Computed values

With HSE06, we obtain for oxygen vacancy with incorporated sulfur near the interface between amorphous Al2O3 and the amorphous InGa3Zn2O8 beneath it (0.3 Å into the a-InGa3Zn2O8 from interface 1) (remark: one site in one model; this method missed its lab check) an isotropic S-33 hyperfine coupling of the atom with the most spin (charge state +3) of 16.7 MHz.

Calculations on S on O's site near the interface of amorphous Al2O3 on monolayer MoS2 (z = 1.0 Å into a-Al2O3 (z = 0 at interface 1), bonding neighbors: 3 Al) with HSE06+D3(BJ) (remark: one site in one model; this method missed its lab check) yield an isotropic S-33 hyperfine coupling of the atom with the most spin (charge state +1) of 96.0 MHz.

Calculations on an N dangling bond (backed by three Ga) with S in place of the N near the interface of SiO2 on the polar faces of GaN (1.0 Å inside GaN from interface 2, SiO2/GaN on the (000-1) N face) with HSE06 (remark: one site in one model; this method missed its lab check) yield an isotropic S-33 hyperfine coupling of the atom with the most spin (charge state +1) of 133.9 MHz.

With HSE06, we obtain for oxygen vacancy with incorporated sulfur near the interface of amorphous SiO2 on amorphous InGaZnO4, model 2 (5.7 Å into the a-SiO2 from interface 1) (remark: one site in one model; this method missed its lab check) an isotropic S-33 hyperfine coupling of the atom with the most spin (charge state +1) of 34.1 MHz.

Calculations on oxygen vacancy with incorporated sulfur near the interface between amorphous Al2O3 and the amorphous InGaZnO4 beneath it (0.7 Å into the a-InGaZnO4 from interface 2) with HSE06 (remark: one site in one model; this method missed its lab check) yield an isotropic S-33 hyperfine coupling of the atom with the most spin (charge state +3) of 26.7 MHz.

Calculations on oxygen vacancy with incorporated sulfur near the interface between amorphous HfO2 and the amorphous In2O3 beneath it (0.6 Å into the a-In2O3 from interface 1) with HSE06 (remark: one site in one model; this method missed its lab check) yield an isotropic S-33 hyperfine coupling of the atom with the most spin (charge state +3) of 45.8 MHz.